Calculated properties

In2GaAlTe4 in #5 | DFT-LDA | lowest optical phonon at the zone centre (negative if imaginary): 26.41 cm⁻¹
Nb4CuGa in #97 | GGA-PBEsol | lowest optical phonon at the zone centre (negative if imaginary): 109.2 cm⁻¹
Pb3MgGeTe5 in #160 | PET-OMat-S (machine-learned potential) | lowest optical phonon at the zone centre (negative if imaginary): -28.36 cm⁻¹
Ga2Al2As3Sb in #5, -2% biaxial strain in the (001) plane | PET-OMAD-S+D3(BJ) (machine-learned potential) | lowest optical phonon at the zone centre (negative if imaginary): 60.85 cm⁻¹
tungsten monohydride (WH) in #194 | MACE-MPA-0 (machine-learned potential) | lowest optical phonon at the zone centre (negative if imaginary): 118.9 cm⁻¹
CaF2-type nickel disilicide, +2.4% biaxial strain in the (111) plane | MACE-MPA-0 (machine-learned potential) | lowest optical phonon at the zone centre (negative if imaginary): 238.7 cm⁻¹
CoMoN2 in #194 | SevenNet-0 (machine-learned potential) | lowest optical phonon at the zone centre (negative if imaginary): -168.5 cm⁻¹
PbSnSSe in R3m, +1.6% biaxial strain in the (0001) plane | GGA-PBEsol | lowest optical phonon at the zone centre (negative if imaginary): 13.21 cm⁻¹
Li2GeSe3 in #9 | MACE-MPA-0 (machine-learned potential) | lowest optical phonon at the zone centre (negative if imaginary): 49.55 cm⁻¹
YScO4 in Cm | r2SCAN meta-GGA | lowest optical phonon at the zone centre (negative if imaginary): 166.1 cm⁻¹
hafnium(IV) sulfide (HfS2) in #166, at 1 GPa | PET-OMat-S+D3(BJ) (machine-learned potential) | lowest optical phonon at the zone centre (negative if imaginary): 146.5 cm⁻¹
InAl6N7 in #160 | r2SCAN meta-GGA | lowest optical phonon at the zone centre (negative if imaginary): 69.00 cm⁻¹ | mean electronic relative permittivity: 4.655 | long-wavelength refractive index (mean over directions): 2.158
palladium monogermanide (PdGe) in #198 | HSE12s | lowest optical phonon at the zone centre (negative if imaginary): 56.38 cm⁻¹
CdMg3Te4 in #25 | HSE06 hybrid DFT | lowest optical phonon at the zone centre (negative if imaginary): 39.19 cm⁻¹
magnesium boronitride (Mg3BN3) in #194 | GGA-PBEsol | lowest optical phonon at the zone centre (negative if imaginary): 48.27 cm⁻¹
Hg5Se2Te3 in #160 | PET-MAD-S 1.6 (machine-learned potential) | lowest optical phonon at the zone centre (negative if imaginary): 10.35 cm⁻¹